First-principles data

According to r2SCAN+rVV10, a top Hf atom (originally bonded to 6 F; already out on the surface, 6.3 Å from its lattice site) carrying 1 NMe2 (the surface has 1 F fewer) on fluorinated (-111) facet of m-HfO2 carrying 18.3 F per square nanometre (1.31 nm² cell of a rebuilt version of the surface) (remark: includes a rearrangement of the surface; the surface has many rebuilt forms, and lower ones may exist; the surface is metastable, as it has a lower form) has a Bader charge of the Hf atom of 2.71 e, a Q_Bader(ligands, total) of -0.44 e, an outward displacement of the Hf atom of -0.47 angstrom, a minimum bond length of the Hf atom to the surface of 2.08 angstrom and a number of surface bonds retained by the Hf atom of 4.

At the r2SCAN+rVV10 level, a top Hf atom (originally bonded to 6 F) carrying 4 tfac (the surface has 4 F fewer; tfac = trifluoroacetylacetonate) on (100) HfF4 (A = 1.52 nm² per surface cell) (remark: a state may be metastable; crowded by its periodic images) shows a Bader charge of the Hf atom of 2.85 e, a Q_Bader(ligands, total) of -2.53 e, an outward displacement of the Hf atom of 1.87 angstrom, a minimum bond length of the Hf atom to the surface of 2.15 angstrom and a number of surface bonds retained by the Hf atom of 2.

According to r2SCAN+rVV10, a top Hf atom (originally bonded to 6 F) carrying 4 SCH3 (the surface has 4 F fewer) on (100) HfF4 (A = 1.52 nm² per surface cell) (remark: a state may be metastable) has a Bader charge of the Hf atom of 2.47 e, a Q_Bader(ligands, total) of -1.94 e, an outward displacement of the Hf atom of 0.46 angstrom, a minimum bond length of the Hf atom to the surface of 2.13 angstrom and a number of surface bonds retained by the Hf atom of 3.